Calculations on B2 cesium iodide with PET-MAD, harmonic, on a structure that the potential relaxed and DFT didn't yield a zone-centre transverse optical phonon frequency of 58.7 cm^-1. Experiment gives it a zone-centre TO phonon of 62 cm⁻¹ (infrared reflectivity oscillator fit). Calculations on diamond-cubic germanium (Fd-3m) with vdW-DF3-opt2 yield a zone-centre transverse optical phonon frequency of 278 cm^-1 and a wavenumber of the LO mode at the zone centre of 278 cm^-1. In the lab, it shows a zone-centre TO phonon of 298 cm⁻¹ (diamond, 300 K, Raman) and a zone-centre LO phonon of 9.02 THz (diamond). Calculations on zinc-blende ZnS with HSE06+D3 yield a zone-centre transverse optical phonon frequency of 289 cm^-1. In the lab, ZnS (F-43m) shows a zone-centre TO phonon of 282 cm⁻¹ (zincblende). With PET-OMat, harmonic, on a structure that the potential relaxed and DFT didn't, we obtain for sylvite (potassium chloride) a zone-centre transverse optical phonon frequency of 125 cm^-1. In experiments on it, the zone-centre TO phonon is 143.3 cm⁻¹. Calculations on cubic boron nitride with r2SCANh yield a zone-centre transverse optical phonon frequency of 1061 cm^-1. When it is measured, the zone-centre TO phonon is 1054 cm⁻¹ (zincblende). Calculations on trigonal Ca(OH)2 (calcium hydroxide) (P-3m1) with HSE06+D3 (remark: the highest polar mode's) yield a zone-centre transverse optical phonon frequency of 3873 cm^-1. With BLYP, we obtain for α-molybdenum trioxide (remark: it relaxed far from the starting structure; the highest polar mode's) a zone-centre transverse optical phonon frequency of 1003 cm^-1. With BEEF-vdW, we obtain for NaCl-type strontium oxide a zone-centre transverse optical phonon frequency of 194 cm^-1. Experiment gives SrO (Fm-3m) a zone-centre TO phonon of 229 cm⁻¹. With r2SCANh, we obtain for rock-salt rubidium fluoride (Fm-3m) a zone-centre transverse optical phonon frequency of 159 cm^-1. In the lab, RbF (Fm-3m) shows a zone-centre TO phonon of 163 cm⁻¹ (NaCl structure, 80 K, inelastic neutron scattering). With r2SCANh, we obtain for sphalerite-type cadmium telluride a zone-centre transverse optical phonon frequency of 137 cm^-1. In experiments on it, the zone-centre TO phonon is 140 cm⁻¹ (zincblende, 300 K, FIR reflectivity and Raman). With DFT-r2SCAN, we obtain for anatase TiO2 (I41/amd) (remark: the highest polar mode's) a zone-centre transverse optical phonon frequency of 424 cm^-1.